First-principles data

[PET-MAD-S 1.6 (machine-learned potential)] Zr3TiPt4Si4 [Pm]: formation energy = -1.19 eV per atom
[DFT (PBEsol)] orthorhombic Ta₂HfC₃ [Cmcm]: computed band gap = 0.00 eV
[PET-MAD-S 1.6 (machine-learned potential)] rhombohedral BiCuTe₂ [R3m], at 1 GPa: volume = 32.3 Å³ per atom
[SevenNet-l3i5 (machine-learned potential)] rhombohedral ZnBaF₂Cl₂ [R-3m]: formation energy = -2.11 eV per atom
[DFT (PBEsol)] orthorhombic Zn₂Ta [Cmmm], [001] axis strained uniaxially by +1.6%: lattice constant a = 3.720 Å, lattice constant b = 12.08 Å, lattice constant c = 4.030 Å, density = 11.43 g/cm³, mean distance to the nearest neighbour = 2.714 Å, shortest distance from Ta to its first shell of neighbours = 2.721 Å
[r2SCAN+D3(BJ)] orthorhombic AlB₃N₄ [Imm2], at 3 GPa: longest distance from N to its first shell of neighbours = 1.559 Å, change in volume = -6.902 %
[DFT-LDA] cubic In₅CuSe₈ [F-43m]: density of states within about 0.4 eV of the Fermi level = 0.246 states/eV per atom
[LAK] cubic InNi₂Ti [Fm-3m], +1.5% equibiaxial strain in (001): density of states within about 0.2 eV of the Fermi level = 0.816 states/eV per atom, mean Fermi velocity = 2.899 10⁵ m/s
[PET-OMat-S (machine-learned potential)] orthorhombic ordered Sn₀.₂₅Si₀.₇₅O₂ [Cmmm], -1% equibiaxial strain in (001): volume = 9.0 Å³ per atom
[DFT (PBEsol)] BaFe2PbO6 [P4/mmm], -2.4% biaxial strain in the (001) plane: magnetic moment = 0.68 μB per atom
[DFT (PBE)] hexagonal TiBaSi₃O₉ [P-6c2] (remark: doubtful): electron effective mass = 3.76 electron masses
[DFT (PBE)] orthorhombic ordered W₀.₅Mo₀.₅N [Pnnm]: formation energy = -0.31 eV per atom
[MACE-MPA-0 (machine-learned potential)] Ba2NdPaO6 [Fm-3m] (remark: without LO-TO splitting): highest zone-center phonon = 739 cm⁻¹
[PET-OMAD-S (machine-learned potential)] monoclinic Nb₂NPO [P2/m] (remark: without LO-TO splitting): highest zone-center phonon = 722 cm⁻¹
[DFT (PBE)] hexagonal LiY₆Ca [P-6m2]: density of states within about 0.2 eV of the Fermi level = 2.048 states/eV per atom
[PBE0@PBE] CdZnAl4O8 [F-43m], +4.5% uniaxial strain along [110]: computed smallest direct gap = 5.229 eV